Computed values

bare Ru(0001), surface Ru atom (bonded to 9 Ru, and to Ni of the adsorbate; level with the adsorbate-free surface's top heavy atom; one of 2 alike) beside intact adsorbed NiCp2, coverage 0.99 per nm² | r²SCAN ΔSCF on r²SCAN+rVV10 geometries (remark: its lab check passed, but had no case like this; partly dissociated, with a bond stretched by over 18%) | BE(Ru 3d5/2) relative to the Fermi edge with single-line experimental calibration: 279.69 eV | Ru 3d5/2 relative binding energy (substrate line set to zero): -0.30 eV | Ru 3d5/2 BE shift from the substrate line (initial-state part only): -0.22 eV | final-state relaxation term in BE(Ru 3d5/2) − BE(substrate Ru 3d5/2): -0.08 eV